Simulation summary

| Formula | Symmetry | System | Theory | Remark | Result |
|---|---|---|---|---|---|
| InWO4 | Cmmm | - | HSE06 | the magnetic order is undecided | magnetic moment 0.17 μ_B/atom |
| Tl5Pb | Cmmm | (0 2 1)-oriented surface | r2SCAN | - | surface energy per unit area 0.36 J m-2 |
| Hf3InN | Cmcm | (010) surface | r2SCAN | - | workfunction 4.81 eV |
| Li2Si3O7 (lithium trisilicate) | Pbcm | - | r2SCAN+rVV10 | - | G 45 GPa; E 114 GPa |